{"formula": "ZrTiO4", "sg": "P2/c", "xc": "GGA-PBEsol", "Zr–neighbour distance averaged over the 6 closest atoms [Å]": 2.077}